Calculations on Ba5SbP2 (I4/mcm, no. 140) with r2SCAN+rVV10 yield a Ba 5d partial density of states at the Fermi level per eV per Ba atom of 0.088, a Sb 5s partial density of states at the Fermi level per eV per Sb atom of 0.001, a Sb 5p partial density of states at the Fermi level per eV per Sb atom of 0.020 and a P 3p partial density of states at the Fermi level per eV per P atom of 0.054.
Calculations on Sr2Ag3Ga2 (Cmcm) with r²SCAN yield a bulk resistivity times mean free path along the axis where the product is largest of 31.5 ×10⁻¹⁶ Ω m².
Calculations on Ga2In2La3 (C2/m, no. 12) with r²SCAN yield a magnitude of the Ga quadrupole coupling constant of 10.8 MHz and a highest ν_NQR(Ga) of 5.97 MHz.
Calculations on the 121Sb Mössbauer resonance in NiTi6Sb2 (P-62m, no. 189) with r²SCAN yield a Sb Mössbauer isomer shift with respect to InSb of 2.10 mm/s, a nuclear quadrupole coupling constant of antimony of -2.58 mm/s, a main component Vzz of the EFG tensor at Sb of 5.87 ×10²¹ V/m² and an antimony electric field gradient (EFG) asymmetry parameter of 0.08.